DFT results

Calculations on a pair made of boron substituting for aluminum and a native nitrogen interstitial (B_Al–N_i) in wurtzite AlN in P63mc, no. 186 (charge 0, spin 1/2, about Cs symmetry, nucleus: N with 1 N at 1.36 Å, 1 B at 1.51 Å and 3 Al at 2.07 to 2.29 Å, part of the defect and with the most spin) with DD-PBE0 on HSE06 geometries yield an isotropic part of the nitrogen-14 hyperfine tensor of 23.0 MHz, a dipolar hyperfine coupling T of ¹⁴N (A∥ = A_iso + 2T) of 31.3 MHz, a ¹⁴N nuclear quadrupole coupling constant of -4.79 MHz and a spin density integrated over the atom's Voronoi cell of 0.578 electrons.